Calculated properties

Q: What does rev-vdW-DF2 give for a bilayer of GaSe-type GaInS2 (S-In-Ga-S from the bottom) on HfSe2 midway between AbC AccA and AbC BaaB stacking (stacking listed bottom to top, anions in uppercase, layers strained to a common in-plane lattice constant) (remark: not checked against measurements)?
A: The electrostatic potential step (vacuum above minus below) is 300.8 mV.